First-principles data

Q: What does PBEsol ΔSCF on r2SCAN+rVV10 geometries give for a Cl atom (bonded to S; accepting an H bond from O; one of 2 alike) of intact adsorbed SOCl2 on amorphous HfO$_{2}$ with a surface OH density of 6.7 nm⁻² (adsorbed at an areal density of 0.84/nm²) (remark: its lab check passed, but had no case like this; one small patch, and a learned potential made the glass; at best metastable, as a reacted form is lower; less sure, as electrons probably drifted into a level that the hole pulls down)?
A: The core-level Cl 2p3/2 binding energy (from the vacuum level of the adsorbate-free surface, calibrated to one measured line) is 204.38 eV.